First-principles data

At the LDA level, SnZrSe4 (I-4) shows an E_form of -0.56 eV per atom.